r2SCANh predicts that Na2NbO2(AsO4) [C2/c] has an electronic part of the relative permittivity (εel) of 3.08, a frequency of the lowest-lying optic mode at the zone centre of 79 1/cm and a frequency of the highest optical mode at the Γ point (LO–TO splitting included) of 955 1/cm.
linear response in r2SCAN predicts that Ti₂ZnGe₃ [Amm2, #38] has an electron-phonon coupling constant λ of 0.41.
r²SCAN predicts that GaAl4Sb5 [Imm2] has a BTE-calculated LTC along the a axis at 300 K using r2SCAN of 43.27 W/m-K, a κph(300 K) parallel to b from the Peierls–Boltzmann equation at the r²SCAN level of 32.84 W/m-K, a c-axis lattice thermal conductivity at 300 K from the Boltzmann transport equation with r2SCAN of 37.73 W/m-K, a phonon mean-free-path at a normalised accumulated thermal conductivity of 0.5 at 300 K (Peierls–Boltzmann equation, r²SCAN) of 678.0 nm, an average lattice thermal conductivity κL at 300 K without isotope scattering (Boltzmann transport equation, r2SCAN) of 38.79 W/m-K and a Γ_4ph/Γ_total of heat-carrying phonons at 300 K (r2SCAN, BTE) of 15.2 %.
Boltzmann equation in r2SCAN gives CuPt-ordered InGaP2 [R3m] a relative coherence contribution to the lattice thermal conductivity at 300 K (BTE, r2SCAN) of 0.19 %, a ratio of largest to smallest principal lattice thermal conductivity at 300 K from the phonon Boltzmann equation at the r²SCAN level of 1.08, a smallest principal value of the lattice thermal conductivity tensor at 300 K from the Boltzmann transport equation with r²SCAN of 42.27 W/m-K, an average phonon linewidth-to-frequency ratio at 300 K from the Boltzmann transport equation with r2SCAN of 0.49 % and an orientationally averaged κ_lat at 300 K from r2SCAN of 44.5 W/m-K.
an optimally tuned hybrid (PBE-based) gives ReAlGe [I4mm] a tuned percentage of short-range HF exchange of 9.0 % and a spread of the Wannier function used for tuning of 3.30 Å².
r²SCAN predicts that ThRe₂Si₂ [Imma, #74] has a formation energy of -0.60 eV per atom.
r²SCAN predicts that CrTiVTe₄ [Cm, #8] has a highest magnetic moment on any atom of 3.41 μ_B, a spontaneous magnetization of 0.46 T and a magnetic energy difference ΔE = E_other − EFM (lowest-energy other order) of 12 meV per magnetic atom.
r²SCAN gives ZrFe₃Si₂ [C2/m, #12] a minimum plasma energy ħω_p over all directions of 1.21 eV, a maximum plasma frequency over all directions of 2.19 eV, an unscreened plasma frequency along a of 1.53 eV, a b-axis plasma energy ħω_p of 2.19 eV, a plasma frequency along the c axis of 1.21 eV and an RMS Fermi velocity vF,rms of 1.97 10⁵ m/s.
r²SCAN gives the calcite-type TiBO₃(101̄7) surface (remark: may be polar) a surface energy per unit area of 1.27 J/m2.
HSE06 with independent particles, at long wavelengths predicts that AgZrF₆ [P1̄, #2] (wavelength: 193) has a n(0) (HSE06, IPA) of 1.54 and a Δn(ω→0) (IPA on HSE06 bands) of 0.088.
r²SCAN gives Mg₂ScSbO₆ [R3, #146] a shear elastic modulus of 99 GPa and a tensile modulus of 248 GPa.
r²SCAN gives Mg2Co3Si [R-3m] a ρ of 5.31 g/cm3, an energy above the convex hull of competing phases of -32 meV/atom, a cohesion energy of 3.90 eV per atom and an electronic density of states at the Fermi level N(EF) of 0.55 per eV per atom.
r2SCAN+rVV10 gives Cu₃SbTe₄ [I4̄2m, #121] (remark: without scattering by electrons; metallic, and in good metals electrons carry most of the heat; the lattice part leaves out scattering by electrons, so may be too high) a BTE-calculated LTC along the a axis at 300 K using r2SCAN of 6.31 W/m-K, a κph(300 K) parallel to b from the Peierls–Boltzmann equation at the r²SCAN level of 6.31 W/m-K, a c-axis lattice thermal conductivity at 300 K from the Boltzmann transport equation with r2SCAN of 4.99 W/m-K, an average lattice thermal conductivity κL at 300 K without isotope scattering (Boltzmann transport equation, r2SCAN) of 5.95 W/m-K and a LTC in the direction of easiest heat flow at 300 K from the phonon Boltzmann equation at the r2SCAN level of 6.31 W/m-K. Experiment gives Cu3SbTe4 (phase not stated) a thermal conductivity of 5 W/(m K) (300 K).
r2SCAN+U predicts that HoCrTeO₆ [P3̄1c, #163] has a shear elastic modulus of 84 GPa and a tensile modulus of 216 GPa.
r2SCAN+rVV10 gives V5Te8 [C2/m] a mean atomic volume of 24.8 A^3/atom.
HSE06 gives CuAu-ordered InAlAs2 [P-4m2] a calculated bandgap of 1.53 eV.
r2SCAN+rVV10, for one domain at 0 K gives YAgTe₂ [P4̄2₁m, #113] an abs(d33) of 0.0 pC/N.
r²SCAN gives Ba₃Ti₃O₈ [Cmcm, #63] a formation energy of -3.26 eV per atom.
r2SCAN+U gives NiV₂O₄(SO₃)₂ [P1̄, #2] a mean atomic volume of 11.7 A^3/atom.
r2SCAN+rVV10 with the gap of HSE06, with independent particles gives Cu₂ZnSiTe₃S [Cm, #8] a film extinction coefficient at 365 nm of 0.89 and a refractive index n of the film at 365 nm of 3.66.
Eliashberg theory (on r2SCAN's linear response, with PBEsol's spin-orbit correction) gives V₂WMo [Fm3̄m, #225] an electronic heat capacity coefficient calculated with r2SCAN, after any correction for spin-orbit interaction of 8.67 mJ/(mol K²), an anisotropic Eliashberg Tc with the r2SCAN functional (incl. SOC correction, if any) of 0.1 K, an EPC constant λ (r2SCAN, SOC-corrected where applicable) of 0.37, a r2SCAN-based isotropic Migdal–Eliashberg critical temperature corrected for spin-orbit interaction where applicable of 0.1 K, an intrinsic London penetration depth from r²SCAN, with any correction for spin-orbit coupling of 31 nm and a ξ0 (clean limit, r2SCAN + any SOC correction) of 4585 nm.
derived from AMSET without the carriers' screening of phonons (r2SCAN's bands fitted to HSE06's, with spin-orbit coupling), and from the phonons' Boltzmann equation (r2SCAN) gives SrCaSn [Pnma, #62] a peak n-type ZT at 600 K with the lattice thermal conductivity scaled from 300 K of 0.506.
Boltzmann equation in the hybrid HSE06 predicts that YTi₂O₅ [Pmn2₁, #31] (remark: without scattering by spins, k-mesh untested) has a ratio of maximum to minimum directional lattice thermal conductivity at 300 K from the Boltzmann transport equation with HSE06 of 1.62, a lowest directional lattice thermal conductivity at 300 K from the Boltzmann transport equation with HSE06 of 3.97 W/m-K, an average κL at 300 K (HSE06, BTE) of 4.91 W/m-K and an average lattice thermal conductivity at 300 K for a grain size of 50 nm (HSE06) of 3.6 W/m-K.
HSE06 gives Sr₂SnS₄ [Pnma, #62] a net magnetic moment μ of 0.00 μ_B/atom.